Calculated properties

HSE06 gives BaIr2O6 (P-31m) a theoretical Eg of 1.38 eV.
HSE06 predicts that Sc2Ti2O7 (Fd-3m) has a theoretical Eg of 3.97 eV.
TASK gives chalcopyrite MgGeAs2 a theoretical Eg of 1.97 eV.
r²SCAN predicts that Ge4O3S5 (P2) has a theoretical Eg of 2.84 eV.
HSE06 gives Ge2Si5As (P-3m1) a theoretical Eg of 0.72 eV.
r²SCAN+rVV10 predicts that SbAsSe3 (R3m) has a theoretical Eg of 0.50 eV.
HSE06 gives K4PbGe3 (P-4b2) a theoretical Eg of 1.22 eV.
HSE06 predicts that InGa12AlN14 (P3) has a theoretical Eg of 3.08 eV.
r²SCAN predicts that LiLa2VO6 (P21/c) has a theoretical Eg of 2.19 eV.
G0W0 with spin-orbit coupling gives Ra2ZrO4 (I4/mmm) a theoretical Eg of 5.09 eV.
HSE06 predicts that ordered Sn0.5Ge0.5Se (P21/c) has a theoretical Eg of 1.29 eV.
HSE06 gives (NO)(AsF6) (P1) a theoretical Eg of 5.11 eV.
TASK predicts that RbBaTiTaO6 (P3m1) has a theoretical Eg of 2.91 eV.
r²SCAN gives Ta3Si2N6 (P63/mmc) a theoretical Eg of 0.00 eV.
HSE06 gives Mg2BeP2 (P63/mmc) a theoretical Eg of 1.60 eV.
HSE06 gives Cs2AlOHF5 (P21/c) a theoretical Eg of 6.32 eV.